Rh₂CuZn₆ (space group No. 12) was studied in DFT-r2SCAN, where its states at the Fermi level equals 0.32 per eV per atom.
LaSnSbO6 (space group P312) was studied in r2SCAN shifted to the HSE06 gap, where its onset of direct absorption at 1 per μm equals 5.44 eV, its calculated onset above band gap equals 0.40 eV, its onset of direct absorption at 10 per μm equals 5.97 eV, its direct absorption at 589 nm equals 0.00 per μm and its efficiency of an ideal solar cell 0.5 μm thick by direct absorption equals 0.0 %.